Computed values

r²SCAN gives orthorhombic NbW (space group Cmme, no. 67) a density of states within about 0.2 eV of the Fermi level of 0.663 states/eV per atom and a mean Fermi velocity of 6.052 10⁵ m/s. LDA gives triclinic C₃H₇PO₂ (space group P-1, no. 2) (at a pressure of 2 GPa) a calculated band gap of 3.9 eV.